DFT results

adsorbed Ir(PF3) on Ir(111) by rev-vdW-DF2 => shortest bond from adsorbate Ir to surface Ir 2.50 Å, Ir-P bond length within the adsorbate 2.17 Å, F-P bond length within the adsorbate 1.58 Å